* Nb8V2Mo(001) [C2/m, monoclinic], thickness t = 10.6 Å: HSE06 D(E) averaged from about 0.2 eV below to about 0.2 eV above E_F 0.949 states/eV per atom
* TiNbGe(100) [P4/nmm, tetragonal], thickness t = 10.8 Å: vdW-DF3-opt2 D(E) averaged from about 0.2 eV below to about 0.2 eV above E_F 0.866 states/eV per atom
* CrAl3(0001) [P6_3/mmc, hexagonal], thickness t = 9.1 Å: WC D(E) averaged from about 0.2 eV below to about 0.2 eV above E_F 0.577 states/eV per atom, spin polarisation near the Fermi level 11.63 %, maximum site-projected spin moment 2.321 μB
* La5ScZn4, thin film exposing the (110) face, approximately 8 Å thick: r²SCAN D(E) averaged from about 0.2 eV below to about 0.2 eV above E_F 1.049 states/eV per atom
* Ni6SiS2 [I4mm, tetragonal]: SG4 D(E) averaged from about 0.2 eV below to about 0.2 eV above E_F 0.588 states/eV per atom
* Ba6Mg2In(100) [Fmmm, orthorhombic], thickness t = 6.1 Å: SG4 D(E) averaged from about 0.2 eV below to about 0.2 eV above E_F 1.151 states/eV per atom
* Ti4NiGaN2 [P-6m2], (11-20) surface, 4.4 Å film: r2SCAN+rVV10 D(E) averaged from about 0.2 eV below to about 0.2 eV above E_F 0.554 states/eV per atom
* Ag3Al [P-6m2]: r2SCAN+SOC D(E) averaged from about 0.2 eV below to about 0.2 eV above E_F 0.186 states/eV per atom